| Formula | System | Functional | Remark | Quadrupole coupling C_Q of ¹⁷O [MHz] |
|---|---|---|---|---|
| amorphous InGaZnO4 of low density (5.53 g/cm³) | O atom (bonded to 1 In, 1 Ga and 1 Zn at 1.84 to 2.04 Å), defect-free, quenched sample 8 | HSE06 on r2SCAN geometries | such values missed their lab check; a learned potential made the glass | 5.70 |